Computed values

Crystal & Space group & System & Theory & Remark & Result \\
\hline
Nd$_{2}$Ce$_{3}$O$_{9}$ & I$\bar{4}$m2, #119 & - & r²SCAN & 4f moments left out & magnetization M 0.00 μB per atom \\
BiPbTl & P6$_{3}$mc, #186 & - & r2SCAN+rVV10 & - & atomic volume 30.4 Å^3/atom \\
Pa$_{3}$NaO$_{8}$ & C2/m, #12 & - & r2SCAN, of the electrons alone, at long wavelengths & - & optical birefringence 0.123; refraction index 2.290 \\
CuBaSi$_{2}$As$_{3}$ & P2$_{1}$/m, #11 & - & r2SCAN+rVV10 & - & magnetization M 0.00 μB per atom \\
CaThNi8B2 & P6/mmm & - & r2SCAN, from the optical spectrum & - & plasma frequency of the conduction electrons 3.41 eV \\
HfYN$_{2}$ & R$\bar{3}$m, #166 & - & r²SCAN & - & width of the transparency window above the lowest plasmon 0.54 eV; energy width of the hyperbolic regime 0.00 eV; metric chroma (C*) 95; lightness L* 86; CIELAB a* -4; colour coordinate b* 95 \\
Al$_{4}$Pd$_{2}$Li & R$\bar{3}$m, #166 & - & r²SCAN & - & atomic volume 15.3 Å^3/atom \\
MoNi2B & Pnma & - & r²SCAN & the magnetic order is undecided & maximum local magnetic moment 0.11 μ_B; saturation magnetisation μ_0M_s 0.10 T; modulus of the electron spin polarization P(E$_{F}$) 17 %; E(lowest non-FM order) − E(FM) 1 meV per magnetic atom \\
Sc$_{2}$GeB$_{2}$ & Cmmm, #65 & - & r²SCAN & - & calculated bandgap energy 0.00 eV \\
GaInSr & Pnma, #62 & - & r²SCAN & - & formation enthalpy -0.56 eV/atom \\
NbSc$_{2}$Sb$_{3}$ & R$\bar{3}$m, #166 & - & GGA-PBE & - & calculated bandgap energy 0.00 eV \\
YZrP & Pnma & - & r²SCAN & - & atomic volume 21.3 Å^3/atom \\
TiRb$_{2}$As$_{2}$ & Ibam, #72 & gap: HSE06, wavelength: 589, thickness: 500 & r2SCAN+rVV10 & - & calculated Kane energy parameter of the lowest vertical band-to-band transition 0.00 eV \\
CaBrCl & P4/nmm, #129 & - & r²SCAN & - & clamped-ion dielectric permittivity ε(∞) 3.44; frequency of the softest optical mode at the Brillouin-zone center -22 1/cm; highest zone-centre vibrational frequency including the LO shift 291 1/cm \\
ordered Ga$_{0.5}$Al$_{1.5}$O$_{3}$ & Pna2$_{1}$, #33 & spin polarization neglected & r²SCAN & - & ρ 4.41 g/cc; cohesive energy E$_{c}$ 6.05 eV/atom \\
Ru$_{3}$ScC & Pm$\bar{3}$m, #221 & - & r²SCAN & - & ρ 8.96 g/cc; formation energy with respect to competing phases -8 meV per atom; cohesive energy E$_{c}$ 6.41 eV/atom; N(E$_{F}$) 0.46 per eV per atom \\
YLuS$_{3}$ & Imm2, #44 & - & r2SCAN+rVV10 & - & calculated bandgap energy 1.97 eV \\
SrRb$_{2}$Sb$_{2}$O$_{7}$ & I4/mmm, #139 & - & r²SCAN & without LO-TO splitting & highest-frequency Γ mode without LO–TO splitting 741 1/cm \\
KSeCN & Pbcm, #57 & - & r2SCAN+rVV10 & - & magnetization M 0.00 μB per atom \\
LaICl$_{2}$ & P2$_{1}$/m, #11 & - & r2SCAN+rVV10 & - & magnetization M 0.00 μB per atom \\
AuTlSe & Cmcm, #63 & - & r2SCAN+rVV10 & - & frequency of the softest optical mode at the Brillouin-zone center -10 1/cm; highest zone-centre vibrational frequency including the LO shift 233 1/cm \\
Ca$_{2}$LiNS & P4/mmm, #123 & gap: own, wavelength: 589, thickness: 500 & r2SCAN with independent particles and r2SCAN's gap, where absorption reaches 1 per μm & - & absorption onset (α = 1 μm⁻¹) 1.57 eV \\
Cd$_{2}$RaAs$_{2}$ & I4/mmm, #139 & - & r2SCAN+rVV10 & - & largest principal effective mass of holes 1.18 m_e; separation ΔE between the top valence band and the next lower band at the hole band edge 0.43 eV; smallest splitting between the lowest and next conduction bands near the conduction band minimum 0.32 eV; smallest separation ΔE$_{min}$ to the next band for near-edge hole states 0.36 eV; larger of the average electron and hole effective masses 0.28 m_e; electron vs. hole anisotropy contrast 50.1 \\
PtSc & Cmcm, #63 & - & r2SCAN, from the optical spectrum & - & plasma frequency of the conduction electrons 4.94 eV \\
ScPd3Au & Cmmm & - & r²SCAN & - & resistivity ρ at 300 K 8.9 μΩ·cm \\
SbPSO7 & P1 & - & r2SCAN+rVV10 & - & calculated direct band gap 5.02 eV \\
NbTi$_{2}$O$_{2}$N$_{3}$ & Cmcm, #63 & - & GGA-PBEsol & - & formation enthalpy -1.97 eV/atom \\
cubic perovskite CdCsF3 & Pm-3m & - & r2SCAN, of the electrons alone, at long wavelengths & - & refraction index 1.585; optical birefringence 0.000 \\
Al$_{5}$CuCoSc & I4mm, #107 & - & GGA-PBEsol & - & atomic volume 14.6 Å^3/atom \\
ZrKS$_{2}$ & P6$_{3}$/mmc, #194 & - & GGA-PBE & - & ρ 3.58 g/cc; formation energy with respect to competing phases 29 meV per atom; cohesive energy E$_{c}$ 4.81 eV/atom; N(E$_{F}$) 0.53 per eV per atom \\
PtMoCa & F$\bar{4}$3m, #216 & wavelength: 633, thickness: 10 & GGA-PBE & - & colour coordinate b* 3; metric chroma (C*) 5; total solar absorptance of a smooth, flat surface 41 %; visible light transmittance of a 10 nm thick film 37 %; energy width of the hyperbolic regime 0.00 eV \\
Th3P4-type Nd$_{3}$Te$_{4}$ & - & - & r²SCAN & 4f moments left out & magnetization M 0.00 μB per atom \\